Calculated properties

r2SCAN predicts that an O atom (bonded to 1 In, 1 Ga and 2 Zn; 3.24 Å from the defect) at interstitial H (charge -1; as H on metal; nearest metals Zn at 1.6 Å, In at 1.9 Å, Zn at 2.6 Å, Ga at 3.0 Å and In at 3.3 Å) in InGaZnO4 (amorphous) (remark: such values missed their lab check; a learned potential made the glass; usually not the lowest form at this charge) has a ¹⁷O quadrupolar coupling constant C_Q of -3.54 MHz and an asymmetry η_Q of the quadrupole coupling tensor of 0.62.